Computed values

DFT-r2SCAN predicts that Ag$_{3}$CuZn$_{4}$Ge$_{2}$Si$_{2}$Te$_{12}$ (space group P1, No. 1) has a volume of 30.6 Å³/atom.